## W4B3C3 (C2/m), 2 + 2 superlattice
DFT-r2SCAN results
density of states within about 0.4 eV of the Fermi level: 0.311 states/eV per atom

## TaTi (P-3m1), 4 + 4 superlattice
revTPSS results
density of states within about 0.4 eV of the Fermi level: 1.374 states/eV per atom

## Ba2SnPbO6 (P4/mmm), 2 + 2 superlattice
DFT (LDA) results
density of states within about 0.4 eV of the Fermi level: 0.364 states/eV per atom

## HfTiInGa (P4mm)
r²SCAN+SOC results
density of states within about 0.4 eV of the Fermi level: 0.657 states/eV per atom

## La2CoNiCu2Si4 (P4mm), 1 + 1 superlattice
DFT (LDA) results
density of states within about 0.4 eV of the Fermi level: 0.557 states/eV per atom

## TaIrRhZn (I-4m2)
DFT (LDA) results
density of states within about 0.4 eV of the Fermi level: 0.309 states/eV per atom

## Zr2Pd4ZnGa (P-3m1), 1 + 1 superlattice
MVS results
density of states within about 0.4 eV of the Fermi level: 0.586 states/eV per atom

## CdHgTe2 (P4/nmm), 4 + 4 superlattice
DFT-r2SCAN results
density of states within about 0.4 eV of the Fermi level: 0.480 states/eV per atom

## Ba2Sr3Pd (Immm)
DFT-r2SCAN results
density of states within about 0.4 eV of the Fermi level: 0.973 states/eV per atom

## TiCoSi (Pnma)
DFT-HSE06 results
density of states within about 0.4 eV of the Fermi level: 0.471 states/eV per atom

## TaSeS (R3m), 4 + 4 superlattice
rev-vdW-DF2 results
density of states within about 0.4 eV of the Fermi level: 0.654 states/eV per atom

## NpGa2 (P6/mmm)
PBEsol+SOC results
density of states within about 0.4 eV of the Fermi level: 1.329 states/eV per atom
largest spin moment on one atom: 3.148 μB
largest orbital moment on one atom, in size: 2.587 μB

## Ba2CoGe (R3m)
DFT-PBEsol results
density of states within about 0.4 eV of the Fermi level: 1.120 states/eV per atom

## LaPdAlGa (C2/m), 2 + 2 superlattice
DFT-PBEsol results
density of states within about 0.4 eV of the Fermi level: 0.710 states/eV per atom

## Fe4MnCoPt2 (P-6m2), 1 + 1 superlattice
optB88-vdW results
remark: doubtful
density of states within about 0.4 eV of the Fermi level: 1.255 states/eV per atom
spin polarisation near the Fermi level: -35.73 %
largest spin moment on one atom: 2.683 μB

## Ta2Nb5V5 (P2/m), 1 + 1 superlattice
DFT-r2SCAN results
density of states within about 0.4 eV of the Fermi level: 1.456 states/eV per atom

## Sn2Bi2Te3Se3 (P-1), 2 + 2 superlattice
rSCAN results
density of states within about 0.4 eV of the Fermi level: 0.360 states/eV per atom

## TaMoS3Se (Pmc21)
DFT-HSE06 results
density of states within about 0.4 eV of the Fermi level: 0.280 states/eV per atom

## In2AlGaN3As (P3m1), 2 + 2 superlattice
DFT-r2SCAN results
density of states within about 0.4 eV of the Fermi level: 0.062 states/eV per atom

## InCrFCl2 (P4/mmm)
vdW-DF2 results
density of states within about 0.4 eV of the Fermi level: 0.173 states/eV per atom
spin polarisation near the Fermi level: 99.98 %
largest spin moment on one atom: 3.774 μB

## V2CoNiSi2 (P-3m1), 2 + 2 superlattice
DFT-r2SCAN results
density of states within about 0.4 eV of the Fermi level: 0.879 states/eV per atom

## CoAgCu4 (C2/m), 2 + 2 superlattice
DFT-PBEsol results
density of states within about 0.4 eV of the Fermi level: 0.683 states/eV per atom
spin polarisation near the Fermi level: -51.32 %
largest spin moment on one atom: 1.576 μB

## AlB2-type TaB2 (P6/mmm)
r²SCAN+SOC results
density of states within about 0.4 eV of the Fermi level: 0.321 states/eV per atom

## Nb2Al3Pt3 (Pmmn), 2 + 2 superlattice
DFT (LDA) results
density of states within about 0.4 eV of the Fermi level: 0.665 states/eV per atom

## Y2SnGe (C2/m), 4 + 4 superlattice
DFT (LDA) results
density of states within about 0.4 eV of the Fermi level: 0.546 states/eV per atom

## W2CoIr (Pmma), 2 + 2 superlattice
DFT-PBEsol results
density of states within about 0.4 eV of the Fermi level: 0.783 states/eV per atom

## ScSe (P63/mmc)
optB88-vdW results
density of states within about 0.4 eV of the Fermi level: 0.548 states/eV per atom

## V6PdPt (P-4m2), 2 + 2 superlattice
revTPSS results
density of states within about 0.4 eV of the Fermi level: 1.251 states/eV per atom

## MgCu2SnSe2S2 (P222), 2 + 2 superlattice
DFT-PBEsol results
density of states within about 0.4 eV of the Fermi level: 0.231 states/eV per atom

## LaYScGaC (Pmmm), 1 + 1 superlattice
DFT (LDA) results
density of states within about 0.4 eV of the Fermi level: 0.610 states/eV per atom

## Ga2B2P3Sb (P3m1)
DFT-PBEsol results
density of states within about 0.4 eV of the Fermi level: 0.206 states/eV per atom

## LaCuAuGaGe (Imm2), 1 + 1 superlattice
MS2 results
density of states within about 0.4 eV of the Fermi level: 0.364 states/eV per atom